low quartz (SiO2), defect pair of Mg replacing Si and a vacancy on the O sublattice, charge +1, spin 1/2, about C1 symmetry, nucleus: Si with 4 O at 1.58 to 1.81 Å, part of the defect, 5.81 Å from the atom with the most spin / r2SCAN on HSE06 geometries (remark: HSE06, which gave the structure, may spread the hole too far) / net spin on the atom (in its Voronoi cell) 0.000 electrons
rearranged form of bare β-Si3N4(0001), after replacing 1.3 N per nm² by 3 Cl each, reaction N(surface) + 3/2 Cl2(g) → 3 Cl(surface) + 1/2 N2(g), 1.50 nm² cell / r2SCAN+rVV10 (remark: not checked against measurements; a rebuilt layer, which a real surface needn't reach; its edge-sharing tetrahedra may be unusually reactive) / mean reaction energy (from zero up to this coverage) -9.29 eV